Calculated properties

Q: What does LDA give for ScAlIn2O6 in Cm?
A: The average electron effective mass is 0.31 m0.

Task: estimate the PBE+D3(BJ) result for a 2D sheet of Sb2STe2 in R3m (2 layers).
Answer: average electron effective mass 0.11 m0

Q: What does PBEsol give for KInS2 in I-42d?
A: The average electron effective mass is 0.31 m0.

Task: estimate the LDA result for ordered W0.25Mo0.75Te2 in Pmm2 (remark: doubtful).
Answer: average electron effective mass 0.48 m0

Q: What does GLLB-SC give for a 2D sheet of ordered In0.5Ga0.5Se in P63mc (4 layers)?
A: The average electron effective mass is 0.16 m0.

Q: What does LDA give for BiSbSe2Te in R3m (remark: doubtful: the gap is so narrow that the bands may be inverted)?
A: The average electron effective mass is 0.10 m0.

Task: estimate the r2SCAN result for Y2Sc3AlN6 in C2/m.
Answer: average electron effective mass 0.28 m0

Q: What does r2SCAN give for Cd6S5Se in P1?
A: The average electron effective mass is 0.14 m0.

Q: What does r2SCAN give for Ta2NbVO10 in Pm (remark: doubtful)?
A: The average electron effective mass is 2.04 m0.

Q: What does PBE give for In2GaAlSeS5 in P1?
A: The average electron effective mass is 0.07 m0.

Q: What does PBEsol give for Sr4Ca4SnGe3 in Pm?
A: The average electron effective mass is 0.21 m0.

Q: What does LDA give for Re3S4Cl in P-1 (remark: doubtful)?
A: The average electron effective mass is 1.07 m0.